Simulation summary

* Cs3W5S10F3 (space group P1): r2SCAN+rVV10 formation energy per atom -1.43 eV/atom
* Mo₃O₃Cl₁₁ (space group #1): r2SCAN+U+rVV10 formation energy per atom -1.09 eV/atom